1. KNbO3 (Amm2): HSE06 (remark: doubtful: a reported test of magnetic order or of stability may not show what is said of it) CBM effective mass 0.53 m_0
2. rhombohedral Al7Sb5As2 (R3m, no. 160), +1% biaxial strain in the (0001) plane: PBEsol CBM effective mass 0.18 m_0